{"formula": "Mo(110) (clean) vs. a-TiO2 (4.1 OH nm⁻²)", "case": "initial uptake of MoOCl4 with no inhibitor, precursor at 10 Pa", "xc": "transition-state theory on optB88-vdW//r2SCAN+rVV10 (no better than guessing on published processes)", "remark": "r2SCAN+rVV10 missed its lab check on sticking probabilities; first steps on ideal surfaces, not a film's selectivity; one patch of a glass that a learned potential made; this approach missed its lab check on selectivity; uptake on Mo(110) may be too high", "log10 of the uptake rate ratio of Mo(110) to TiO2 at 250 °C": 0.1, "log10 of the uptake rate ratio of Mo(110) to TiO2 at 400 °C": 0.7, "log10 of the uptake rate ratio of Mo(110) to TiO2 at 550 °C": 1.4}